Calculations on TiCr$_{2}$CN$_{2}$ (space group No. 156) with PET-OMat-S (machine-learned potential) (remark: without LO-TO splitting) yield a highest optical phonon frequency at Γ of 788 cm^-1.